DFT results

## tetragonal ordered Cs0.8K0.2F (I4)
r2SCAN results
min. optical phonon freq. at Γ (imag. as negative): 18.14 cm^-1
⟨ε_∞⟩: 2.231
zero-frequency electronic refractive index (directional average): 1.494
refractive index difference n_e − n_o: 0.001

## SrMg5 (P6/mmm)
LDA results
min. optical phonon freq. at Γ (imag. as negative): 25.56 cm^-1